With r2SCAN, we obtain for the (001) surface of MnCo2 (I4/mmm) a surface energy γ of 2.30 J m-2. With r2SCAN, we obtain for ThZr5C4N2 (P2_1/m) a rigidity modulus of 135 GPa and a modulus of elasticity of 329 GPa. With PBEsol, we obtain for Ti9Ta11Sn2Ge6C16 (R-3m) a formation energy from the elements of -0.71 eV/atom. Calculations on Ni16USi7O32 (P-43m) with r2SCAN+U (remark: the magnetic order is undecided) yield a largest atomic magnetic moment of 1.71 μ_B, a magnetic polarization J of 0.04 T and a FM stabilisation energy against the most favourable competing order of -1 meV per magnetic atom. With r2SCAN+rVV10, we obtain for BaCd4Al12S21 (Fmm2) a K0 of 40 GPa. Calculations on CaInN (P4/nmm) with r2SCAN yield a density of 5.12 g/cm3, a cohesive energy of 3.78 eV/atom and an electronic DOS g(EF) of 0.12 per eV per atom. Calculations on Ti12Co14Al33 (P4/mmm) with r2SCAN yield a volume of 13.7 Å^3/atom. With r2SCAN, we obtain for interstitial Cu in Pb2GeO6 (P321) an interstitial copper binding energy of 0.01 eV, a V(host + one Cu atom) − V(host) of 21.5 Å^3 and a M_tot(host cell + one Cu atom) − M_tot(host cell) of 0.75 μ_B. Calculations on Hf2WTe2 (I4/mmm) with r2SCAN+rVV10 yield a volume of 23.1 Å^3/atom. Calculations on the (112) surface of ZnSiAs2 (P-4m2) with r2SCAN yield an ionization potential (IP) of 5.16 eV. Calculations on FePd6Pb2 (I4/mmm) with r2SCAN yield a density of 12.08 g/cm3, a ΔE vs. competing phases of 35 meV atom⁻¹, a cohesive energy of 4.11 eV/atom and an electronic DOS g(EF) of 0.35 per eV per atom. Calculations on the SrSn2Se5(201) surface (Pbam) with r2SCAN+rVV10 yield an ionization potential (IP) of 5.73 eV.